Calculated properties

formula, system, theory, remark, result
gaseous In(OAc)2, name: bis(acetato)indium, binary-encounter-Bethe (BEB) theory on Hartree-Fock orbitals with an ωB97M-V threshold, this method missed its lab check, maximum of the total ionization cross section σ_ion(E) for electron collisions 16.9 Å²
gaseous TiEtCl2, name: dichloro(ethyl)titanium, binary-encounter-Bethe (BEB) theory on G0W0 levels//ωB97X-D3(BJ), not checked against measurements, maximum of the total ionization cross section σ_ion(E) for electron collisions 16.7 Å²; electron energy at which the ionization cross section peaks 71 eV